Computed values

Task: estimate the G₀W₀@r²SCAN (with r²SCAN's spin-orbit coupling added) result for SbI3Cl8 (space group P-1).
Answer: calculated lowest direct energy gap at the G0W0 level including spin–orbit interaction 3.06 eV and calculated offset of the smallest direct gap above the band gap in G0W0 with SOC 0.02 eV

Task: estimate the G₀W₀@r²SCAN (with r²SCAN's spin-orbit coupling added) result for SrHgTeS (space group Cmc21, No. 36).
Answer: calculated lowest direct energy gap at the G0W0 level including spin–orbit interaction 1.48 eV and calculated offset of the smallest direct gap above the band gap in G0W0 with SOC 0.01 eV

Q: What does G₀W₀@r²SCAN (with r²SCAN's spin-orbit coupling added) give for Na5MgSnSb (sodium magnesium tin antimonide) (space group P-6m2, No. 187)?
A: The calculated lowest direct energy gap at the G0W0 level including spin–orbit interaction is 0.65 eV and the calculated offset of the smallest direct gap above the band gap in G0W0 with SOC is 0.00 eV.

Q: What does G₀W₀@r²SCAN give for KOCN (space group Ima2, No. 46)?
A: The calculated lowest direct energy gap at the G0W0 level including spin–orbit interaction is 8.49 eV and the calculated offset of the smallest direct gap above the band gap in G0W0 with SOC is 0.12 eV.

Q: What does G₀W₀@r²SCAN (with r²SCAN's spin-orbit coupling added) give for Cd2SeCl2 (space group P-3m1, No. 164)?
A: The calculated lowest direct energy gap at the G0W0 level including spin–orbit interaction is 2.57 eV and the calculated offset of the smallest direct gap above the band gap in G0W0 with SOC is 0.03 eV.

Task: estimate the G₀W₀@r²SCAN (with r²SCAN's spin-orbit coupling added) result for AsTe2O6F (space group Pmn21, No. 31).
Answer: calculated lowest direct energy gap at the G0W0 level including spin–orbit interaction 5.15 eV and calculated offset of the smallest direct gap above the band gap in G0W0 with SOC 0.00 eV

Task: estimate the G₀W₀@r²SCAN (with r²SCAN's spin-orbit coupling added) result for LiScTe2 (lithium scandium telluride) (space group P3m1, No. 156).
Answer: calculated lowest direct energy gap at the G0W0 level including spin–orbit interaction 2.36 eV and calculated offset of the smallest direct gap above the band gap in G0W0 with SOC 0.60 eV

Q: What does G₀W₀@r²SCAN (with r²SCAN's spin-orbit coupling added) give for Li8As2Te (space group Immm, No. 71)?
A: The calculated lowest direct energy gap at the G0W0 level including spin–orbit interaction is 2.54 eV and the calculated offset of the smallest direct gap above the band gap in G0W0 with SOC is 0.24 eV.

Task: estimate the G₀W₀@r²SCAN (without spin-orbit coupling, for such light atoms) result for Ca2CrN3 (calcium chromium nitride) (space group P-1, No. 2).
Answer: calculated lowest direct energy gap at the G0W0 level including spin–orbit interaction 1.83 eV and calculated offset of the smallest direct gap above the band gap in G0W0 with SOC 0.09 eV

Q: What does G₀W₀@r²SCAN (with r²SCAN's spin-orbit coupling added) give for Tl2ICl (space group Fm-3m, No. 225)?
A: The calculated lowest direct energy gap at the G0W0 level including spin–orbit interaction is 2.74 eV and the calculated offset of the smallest direct gap above the band gap in G0W0 with SOC is 0.63 eV.

Q: What does G₀W₀@r²SCAN (with r²SCAN's spin-orbit coupling added) give for AgGaI4 (silver gallium iodide) (space group I-4, No. 82)?
A: The calculated lowest direct energy gap at the G0W0 level including spin–orbit interaction is 3.75 eV and the calculated offset of the smallest direct gap above the band gap in G0W0 with SOC is 0.00 eV.

Q: What does G₀W₀@r²SCAN (with r²SCAN's spin-orbit coupling added) give for RaBaNH (space group R-3m, No. 166)?
A: The calculated lowest direct energy gap at the G0W0 level including spin–orbit interaction is 2.22 eV and the calculated offset of the smallest direct gap above the band gap in G0W0 with SOC is 0.05 eV.